Q: What does DFT (r2SCAN) give for orthorhombic NbRuCo2 in Amm2?
A: The volume per atom is 12.8 Å³ per atom.

Task: estimate the WC result for Ta5Ga6 in Cmmm (at 5 GPa).
Answer: density of states within about 0.4 eV of the Fermi energy 0.426 states/eV per atom

Task: estimate the hybrid DFT (HSE06) result for a sheet of PbFCl.
Answer: mean NN distance 2.705 Å, z_max − z_min of the atomic positions 5.389 Å, length of lattice vector a 4.010 Å and average distance from the Cl site to its 8 nearest neighbors 3.211 Å

Task: estimate the DFT-PBEsol result for trigonal CoAu2Cu3Sn6 in P3m1.
Answer: density of states within about 0.4 eV of the Fermi energy 0.437 states/eV per atom

Task: estimate the DFT-PBEsol result for Rh3AgCu2Al2 in Pmmm (+1.6% uniaxial strain along [010]).
Answer: volume per atom 13.3 Å³ per atom

Q: What does SevenNet-0 (machine-learned potential) give for triclinic CrAl2S4 in P-1 (remark: doubtful)?
A: The volume per atom is 17.2 Å³ per atom.

Task: estimate the GFN1-xTB (tight binding) result for tetragonal Pb3CdSe4 in I4/mmm.
Answer: volume per atom 25.8 Å³ per atom

Q: What does DFT-PBEsol give for monoclinic NaCuMnSe2 in Cm (biaxially strained by -1.6% in the (001) plane) (remark: doubtful)?
A: The average electron effective mass is 0.21 mₑ.